Simulation summary

According to r2SCAN + transition-state theory with a kT/h prefactor, a regular Si-Si bond near the interface of Si4O5N2 on Si(001) (1.0 Å into the Si from interface 1, total charge 0, reaction: Si-Si + H2S → Si-SH + H-Si) (remark: one path at one site in one model; not checked against measurements) has an order of magnitude, log10(k/s⁻¹), of the forward rate with zero-point vibrational energy correction at 125 °C of -6.5, an order of magnitude, log10(k/s⁻¹), of the forward rate with zero-point vibrational energy correction at 400 °C of 1.6, a log10 kr (s⁻¹, ZPE-corrected, T = 125 °C) of 1.4 and a log10 kr (s⁻¹, ZPE-corrected, T = 400 °C) of 6.3. According to PBEsol (partly with r2SCAN force constants) + T-matrix, the Ti_Ge defect in germanium (Ge) (zero net charge) (remark: not checked against measurements; from a small supercell, whose images affect the defect strongly; the host's gap nearly or wholly closes in this functional) has a lowest phonon scattering resonance frequency (sharp or broad) from phase-shift analysis of 1.7 THz. According to RPBE//rev-vdW-DF2, SiH3N(CH3)2 adsorbed on Si-terminated tetragonal WSi2(112) precovered with 18.5 W per nm² (1.24 nm² cell) (remark: the same calculation in rev-vdW-DF2 missed its lab check on clean surfaces; a pose with a barely broken bond is lower; an adsorbed state may be short-lived; it may split as it lands; the layer is metastable) has an energy of adsorption (negative = exothermic) of -2.69 eV. According to optB88-vdW//rev-vdW-DF2, the step Rh(CH2CHCH2)3* + H* → Rh(CH2CHCH2)2* + CH3CHCH2* on Rh(211) with a preadsorbed H coverage of 11.2 nm⁻² (1.78 nm² surface supercell) (remark: the same calculation in rev-vdW-DF2 missed its lab check on clean surfaces' barriers; a lower path, on which other bonds change too, may exist; the barrier may be too low, as DFT didn't follow the whole path) has a ΔE‡ from the separately adsorbed reactants of 0.44 eV. According to DFT (PBEsol), the band of the symmetric C-H stretch of CH3 bonded to three Mo (one mode per cell) at the reacting site after the step NMe2* → NMe* + CH3* (earlier: NMe2 is adsorbed alone) on Mo(110) with no preadsorbed species (1.1 nm² supercell) (remark: the product may have lower forms) has an average interatomic distance in the bonds that stretch of 1.137 Å. According to ωB97M-V//ωB97X-D3(BJ), gaseous Sc(SMe)3 (name: tris(methanethiolato)scandium) has a Sc(3d) character of the attached electron's orbital at the anion's equilibrium geometry of 64 %, a Sc(4s) character of the attached electron's orbital at the anion's equilibrium geometry of 20 %, a weight of the relaxed anion's excess-electron orbital outside the span of the occupied free-atom shells of 15 % and a root-mean-square (RMS) radius of the orbital occupied by the extra electron in the geometry-optimized anion of 1.6 Å. At the DFT (PBEsol) level, the band of the C-C stretch of CH3 bonded to C (mixed with the rock of CH3 bonded to C; one mode per cell) at the reacting site after the step O-H* + Ru(EtCp)2 → O-Ru(EtCp)* + EtCpH on OH-terminated α-Al2O3(0001) with 15.3 bridging OH nm⁻² (1.4 nm² supercell) (remark: not checked against measurements; the product may have lower forms; rough, from few k-points) shows an IR intensity per cell summed over both in-plane directions of 1.3 km/mol. At the RPBE level, the Sn_Nb-V_Nb associate in niobium (Nb) (in the lowest-energy configuration along its migration path) (remark: a rival form or path lies close; the same calculation in PBEsol missed its lab check) shows a relaxation volume of -4.6 Å³. According to ωB97M-V/SMD//B3LYP-D4, the first transition state (TS1) for breaking the Si-N bond of the Si3N4 model cluster Si(OH)3-NHSiH3 with HF in water (1 further explicit water, etchant at 1 mol/L, associative path; at this point: Si-F forms) has a Si-N Wiberg bond order (bond to the leaving group) of 0.52, an IAO partial charge of the central Si of 1.91 e, an IAO partial charge of the leaving nitrogen atom of -0.96 e and a WBI(Si–F, forming) of 0.17. According to harmonic transition-state theory on optB88-vdW//rev-vdW-DF2, the reaction Ni(CH3CH(CH3)NCHCHNC(CH3)CH3)(iPr-dad)* → Ni(iPr-dad)* + CH3CH(CH3)NCHCHNC(CH3)CH3* on Ni/Si-terminated NiSi(010) (axes b < a < c) (iPr-dad: 1,4-diisopropyl-1,4-diazabutadiene) (remark: the same calculation in rev-vdW-DF2 missed its lab check on barriers) has a log10 kf(200 °C) in s⁻¹ of 10.2, a log10 kf(300 °C) in s⁻¹ of 10.7 and a log10 kf(400 °C) in s⁻¹ of 11.1. At the r2SCAN meta-GGA level, tantalum disilicide (TaSi2) (P6_222) (C40 phase, under uniaxial tensile stress along [2-1-10]) shows a relative change in volume ΔV/V0 under 15% tensile strain of 10.7 %, a relative change in volume ΔV/V0 under 17.5% tensile strain of 12.3 %, a relative change in volume ΔV/V0 under 20% tensile strain of 13.9 % and a relative change in volume ΔV/V0 under 22.5% tensile strain of 15.3 %. According to r2SCAN + T-matrix and Boltzmann transport, the La_B defect in zinc blende boron phosphide (F-43m) (q = +1, S = 1/2, La relaxed off-site, no electron-phonon scattering, defect density 1e20 cm⁻³) (remark: this method missed its lab check on dopants that give free carriers; leaves out scattering by the defect's spin or reorientation; rough, as its electronic state depends on the k-points; rough, as an atom is too loosely held to be harmonic) has a lattice thermal conductivity at 300 K with a boundary scattering length of 20 nm of 23.4 W m-1 K-1, a lattice thermal conductivity at 300 K with a boundary scattering length of 100 nm of 45.5 W m-1 K-1 and a lattice thermal conductivity at 300 K with a boundary scattering length of 1000 nm of 65.3 W m-1 K-1. At the optB88-vdW//rev-vdW-DF2 level, MoBr4 adsorbed on a silicon-terminated Mo3Si(110) slab precovered with 14.8 hydrogen atoms per nm² (1.35 nm² surface supercell) (remark: the same calculation in rev-vdW-DF2 missed its lab check on clean surfaces; the layer rearranges into a higher form than its reference, and a lower one may exist; an adsorbed state may be short-lived) shows an energy of adsorption (negative = exothermic) of -2.86 eV. According to ωB97X-D3(BJ), the transition state of the gas-phase ligand exchange Mo(CH2CHCH2)Cp(CO)2 + SiCl4 → MoCpCl(CO)2 + SiCl3CH2CHCH2 (reaction path with spin multiplicity 1) has a Si···C separation in the nascent bond of 1.89 Å and a BO_Mayer(Si–C) of the forming bond of 0.98. At the G0W0@ωB97X-D3(BJ)//ωB97X-D3(BJ) level, gaseous pyridazine (remark: not checked against measurements) shows a BE of occupied level 11 (levels counted from the highest, degeneracies grouped) of 21.5 eV, a BE of occupied level 12 (levels counted from the highest, degeneracies grouped) of 21.5 eV, a BE of occupied level 13 (levels counted from the highest, degeneracies grouped) of 26.0 eV, a BE of occupied level 14 (levels counted from the highest, degeneracies grouped) of 26.1 eV and a BE of occupied level 15 (levels counted from the highest, degeneracies grouped) of 31.1 eV. According to r2SCAN on HSE06 geometries, the Li_Ga-N_O associate in β-gallium oxide (charge +2, spin 1/2, on the Ga site with 4 O at a mean 1.84 Å and the O site with 3 Ga at a mean 1.87 Å, about C1 symmetry, nucleus: N with 2 O at 1.33 to 1.34 Å, 1 Ga at 2.06 Å and 1 Li at 2.15 Å, part of the defect and with the most spin) has an e²Qq/h (¹⁴N) of 4.49 MHz and an atomic spin population (Voronoi partitioning) of 0.548 electrons. At the rev-vdW-DF2 level, the band of the symmetric Ru-C stretch of CH bonded to two C and Ru (one mode per cell) at the reacting site before the step O-Ru(C5H5)* + H2O + H2O → O-Ru(OH)* + CpH + H2O (earlier: RuCp2 binds at O-H and loses Cp as CpH) on (101) surface of α-cristobalite SiO2 with 4.9 Q³ silanols/nm² (1.6 nm² supercell) (remark: such values missed their lab check in r2SCAN+rVV10; less sure, as it couples to atoms that were held) shows a harmonic normal-mode frequency of 421 cm-1. At the r2SCAN meta-GGA level, the F_O-H_i associate in rhombohedral perovskite lanthanum aluminate (charge 0, C1 symmetry, local vibrational mode: the 3rd highest of 3) (remark: less sure, as it changed much in a smaller cell) shows a deuterium isotopic shift Δν in the harmonic approximation (D substituted for the defect H) of -346.7 cm-1 and a harmonic isotopic frequency ratio ω_H/ωD (D substituted for the H atom of the defect) of 1.370. At the rev-vdW-DF2 level, SiCl4 adsorbed on Si-terminated NiSi2(111) precovered with 15.6 Ni per nm² (1.15 nm² cell) shows an adsorbate net charge from Bader charge analysis of -0.05 e, a ΔΦ_ads of -0.77 eV and a highest adsorbate normal-mode frequency (harmonic approximation) of 579 cm-1. According to LAK on r2SCAN geometries, an In atom (bonded to 5 O; 3.74 Å from the defect) at interstitial H (charge +1; as a hydroxyl; nearest metals Ga at 2.3 Å, Ga at 2.5 Å, In at 2.7 Å, In at 2.8 Å and Ga at 3.3 Å) in amorphous In-Ga-O with In:Ga = 1:1 (remark: such values missed their lab check, which had only other elements; a learned potential made the glass; includes a lasting rearrangement of the glass; the sign means little, as η is near 1) has a ¹¹⁵In NMR quadrupolar coupling parameter C_Q of 127 MHz. According to r2SCAN with half a core hole, an O atom (neighbours Ga at 1.86 Å (which has 4 O), In at 2.06 Å (4 O), In at 2.14 Å (5 O)) in amorphous In-Ga-O with In:Ga = 1:2 (quenched structure 8, no defects, broadening of 1 eV, energy axis shifted so the ZnO peak matches experiment) (remark: not checked against measurements; a learned potential made the glass) has an O K-edge XANES peak height (absolute cross section, peak 1 of 3) of 0.96 Mb, an O K-edge XAS peak cross-section (peak 2 of 3) of 0.96 Mb and an O K-edge absorption cross section at the 3rd of 3 peaks of 0.69 Mb. According to HSE06 on r2SCAN+rVV10 geometries, antipolar orthorhombic HfO2 (space group Pbca) doped with La on 6.25% of cation sites and compensating vacancies on 1.56% of O sites, dopants filling successive adjacent cation planes stacked along the polar-phase b axis (fully relaxed Hf30La2O63 supercell) (remark: not checked against measurements) has an energy of the highest filled state with respect to the polar Pca2_1 phase's, with the anions as the alignment reference of -0.03 eV and an E_CBM − E_CBM(polar Pca21 phase), aligned at the anions of 0.65 eV. According to HSE06 hybrid DFT, a Si dangling bond (backed by three O) with P in place of the Si near the interface of SiO2 on Si0.5Ge0.5(001) strained to Si (z = 3.2 Å into amorphous SiO2, with z = 0 at interface 2) (remark: one site in one model; not checked against measurements) has a passivation reaction energy (negative if exothermic) exchanging atoms with black P and Si (Fermi level at mid-gap of Si0.5Ge0.5) of 0.84 eV. At the rev-vdW-DF2//r2SCAN+rVV10 level, CH4 on mono-Br-terminated Si(100)-(2×1), both dimer atoms carrying one Br each (molecular adsorption, coverage 0.85 nm⁻²) (remark: not checked against measurements) shows an adsorption energy, defined as E(adsorbate/surface) − E(surface) − E(free adsorbate) of -0.10 eV.